DFT results

At the r2SCAN+rVV10 with HSE06 band edges level, a N(S) center in hafnium trisulfide in P21/m (Wyckoff 2e, x = 0.62, y = 0.25, z = 0.83) shows a transition level above valence band (+1/0) of 0.28 eV, a transition level below conduction band (+1/0) of 1.70 eV, a transition level above valence band (0/-1) of 1.22 eV and a transition level below conduction band (0/-1) of 0.75 eV.

At the r2SCAN+rVV10 with HSE06 band edges level, Cr on Ga's site in Ga2SbAs in I-42d shows a transition level above valence band (0/-1) of 0.56 eV and a transition level below conduction band (0/-1) of 0.51 eV.

According to r2SCAN+U, the (001) surface plane of Cr1 O8 P2 Sb1 in P21/m (outermost layer O, subsurface P, from the bulk band edges) has an ionization potential of 9.87 eV.

At the r2SCAN with HSE06 band edges level, Al on Si's site in delta′-SrSiO3 in P21/c (site 4e at 0.16 0.09 0.41) shows an emission width at 300 K (electron capture at charge 0) of 0.64 eV.

According to r2SCAN with HSE06 band edges, B vacancy in Ca5(BO3)3F in Cm (site 2a at 0.35 0 0.68, in the growth that favours it most) has a formation energy with Fermi level at valence band top (charge +2) of 0.78 eV, a formation energy with Fermi level at valence band top (charge +1) of 1.39 eV, a formation energy with Fermi level at valence band top (charge 0) of 3.57 eV, a formation energy with Fermi level at valence band top (charge -1) of 5.46 eV, a formation energy with Fermi level at valence band top (charge -2) of 9.28 eV and a formation energy with Fermi level at valence band top (charge -3) of 13.24 eV.

At the r2SCAN meta-GGA level, a dilute solid solution of zinc in C49 zirconium disilicide (remark: it replaces Si) shows a heat of solution at saturation of 0.07 eV and a change of volume of 1.2 Å³ per solute atom.

At the r2SCAN with HSE06 band edges level, Mo on Hf's site in β-HfMo2O8 in C2/c (remark: further charges may be stable) shows a zero phonon line (hole capture at charge +1) of 2.40 eV, a relaxation energy (hole capture at charge +1) of 0.70 eV, a mean phonon energy (hole capture at charge +1) of 82 meV, a lower bound on the Huang Rhys factor (hole capture at charge +1) of 8.5, a classical barrier to nonradiative capture (hole capture at charge +1) of 1.04 eV and an emission peak if radiative (hole capture at charge +1) of 1.70 eV.

According to r2SCAN meta-GGA, indium-vacancy-assisted migration of indium-site titanium in bixbyite indium(III) oxide (2- charge state) (remark: The lowest form's or the saddle's largest moves, in the smaller cell and then in HSE06, add up to over 0.8 Å, so HSE06's value is less sure; this method missed its lab check) has a migration barrier (in all three dimensions) of 2.62 eV.

According to r2SCAN meta-GGA, the (10-11) surface plane of scandium trialuminide in R-3m (outermost layer a half-occupied layer of ScAl, subsurface Sc) has a surface energy of 1.35 J/m².

According to r2SCAN meta-GGA, the (01-12) surface of Ba2LaSbO6 in R-3 (ending in 2 O over LaSb, from the bulk band edges) has an electron affinity of 0.33 eV.

At the r2SCAN meta-GGA level, the (101) surface plane of Fe1 O6 Pd1 Te1 in P42nm (outermost layer O, subsurface Te, O and O, from the bulk band edges) shows an electron affinity of 5.37 eV.

At the r2SCAN meta-GGA level, a neutral V(As) center in α-BaZn2As2 (As-rich chemical potential, lattice site 4c, frac. coords. [0.48, 0.25, 0.66]) shows a defect formation energy of 3.20 eV.

At the r2SCAN+rVV10 level, the (210) surface plane of Mg3 Te4 Zn1 in P-43m (outermost layer Te, subsurface MgZn, from the bulk band edges) shows an ionization potential of 5.96 eV.

At the r2SCAN meta-GGA level, C5 Ta1 Ti5 in C2/m shows a computed band gap with spin-orbit coupling of 0.00 eV.

According to r2SCAN+rVV10 with HSE06 band edges, a V(Se) center in Ag1 In1 S1 Se1 in I212121 (defect formation energy minimized over growth conditions) (remark: further charges may be stable) has a formation energy with Fermi level in mid gap of 1.59 eV.

According to r2SCAN meta-GGA, the (001) surface plane of Cu1 La3 O6 in P2/m (outermost layer a half-occupied layer of LaO2, subsurface La) has an outer atoms move out from slab middle (O) of -0.15 Å and an outer atoms move out from slab middle (La) of -0.28 Å.

According to r2SCAN with HSE06 band edges, a v(O) center in Li1 O5 Te1 V1 in P212121 (Wyckoff site 4a, x = 0.18, y = 0.68, z = 0.08) (remark: further charges may be stable) has a transition level above valence band (+2/+1) of 2.27 eV, a transition level below conduction band (+2/+1) of 1.75 eV, a transition level above valence band (+1/0) of 3.48 eV and a transition level below conduction band (+1/0) of 0.54 eV.

According to r2SCAN with HSE06 band edges, a Pm(Y) center in yttrium oxyfluoride in Pnma (defect formation energy minimized over growth conditions) (remark: further charges may be stable) has a formation energy with Fermi level at valence band top (charge 0) of 0.14 eV, a formation energy with Fermi level at valence band top (charge -1) of 6.28 eV, a formation energy with Fermi level at valence band top (charge -2) of 12.55 eV, a formation energy with Fermi level at valence band top (charge -3) of 18.77 eV and a formation energy with Fermi level at valence band top (charge -4) of 25.15 eV.

According to r2SCAN+rVV10, the (20-1) surface plane of Cd1 Cu2 Se3 Sn1 Te1 in Cm (outermost layer CdSe2, subsurface Sn and, on the other side, outermost layer Cu2TeSe, subsurface Sn) has a mean surface energy of 0.53 J/m² and a mean tensile surface stress averaged over directions of 0.7 N/m.

According to DD-RSH-CAM, a H(i) center in In1 Sb1 Se1 in Pm has a transition level above valence band (+1/-1) of 1.08 eV and a transition level below conduction band (+1/-1) of 0.52 eV.

According to r2SCAN+rVV10 with HSE06 band edges, a Mg(i) center in spinel Er2MgSe4 (defect formation energy minimized over growth conditions) (remark: further charges may be stable) has a formation energy with Fermi level at valence band top (charge +2) of -2.68 eV, a formation energy with Fermi level at valence band top (charge +1) of -0.64 eV and a formation energy with Fermi level at valence band top (charge 0) of 1.51 eV.

According to r2SCAN meta-GGA, the C(O)–H(i) pair in m-hafnia (remark: C_O–H_i(+5) may not be converged) has a transition level above valence band (+5/+3) of 1.20 eV.

At the r2SCAN meta-GGA level, the (010) surface of Ba2Cu3P4 in Ibam (ending in Cu over Ba) shows a work function of 3.16 eV.

At the r2SCAN with HSE06 band edges level, a V(F) center in α-calcium pentafluoroaluminate in C2/c (8f site at (0.22, 0.02, 0.61), most favorable growth conditions for the defect) shows a formation energy with Fermi level at valence band top (charge +1) of -5.27 eV, a formation energy with Fermi level at valence band top (charge 0) of 1.86 eV and a formation energy with Fermi level at valence band top (charge -1) of 10.01 eV.